crystal, system, theory, remark, atoms-in-molecules (AIM) charge on Ru in the ground state [e], "final-state partial charge on Ru from Bader analysis, including the charge of the core hole [e]"
ruthenium (0001) bearing a complete H adlayer in the fcc positions, "surface Ru atom (bonded to 4 H and 9 Ru; 0.1 Å above the adsorbate-free surface's top heavy atom) beside reacted Br2 (split into 2 × Br (on Ru)), adsorbed at a surface density of 0.99 × 10¹⁴ per cm²", r2SCAN on r2SCAN+rVV10 geometries, other products may be lower, 0.19, -0.16